GGA-PBEsol run on tetragonal AlTa2 (space group I4/mcm) finished: average volume per atom = 16.8 Å^3/atom
MS2 run on Sr4PbO6 (space group R-3c) finished: average volume per atom = 16.1 Å^3/atom
HSE run on tetragonal ZnCdY2As2O2 (space group P-4m2) finished: average volume per atom = 18.2 Å^3/atom
GGA-PBEsol run on monoclinic Si2C (space group P2/m) finished: average volume per atom = 12.7 Å^3/atom
r²SCAN0 run on tetragonal CdIn2GeSe4 (space group I-42m) finished: average volume per atom = 27.2 Å^3/atom
r²SCAN run on GaAl2C (space group P63/mmc) finished: average volume per atom = 13.3 Å^3/atom
r²SCAN run on monoclinic Hg3Cd2S2Te3 (space group Cm) finished: average volume per atom = 31.4 Å^3/atom
r²SCAN run on InGaP2 (space group Cm) finished: average volume per atom = 22.9 Å^3/atom
GGA-PBEsol run on Ti2Rh (space group Cmcm) finished: average volume per atom = 14.9 Å^3/atom
r²SCAN run on triclinic SnRbCl2I (space group P-1) finished: average volume per atom = 37.0 Å^3/atom
GGA-PBEsol run on tetragonal CuPt5 (space group P4/mmm) finished: average volume per atom = 14.4 Å^3/atom
r²SCAN run on KLiCu2Cl4 (space group I222) finished: average volume per atom = 23.7 Å^3/atom
GGA-PBEsol run on monoclinic Sn2SbTe3Se (space group C2) finished: average volume per atom = 31.8 Å^3/atom
GGA-PBEsol run on V2Cu (space group Fmmm) finished: average volume per atom = 12.3 Å^3/atom
SevenNet-l3i5 (machine-learned potential) run on trigonal Ga6Nb12BC5 (space group P-31m) finished: average volume per atom = 14.9 Å^3/atom
SevenNet-0 (machine-learned potential) run on orthorhombic Al8NiTa2Nb (space group Fmmm) finished: average volume per atom = 15.7 Å^3/atom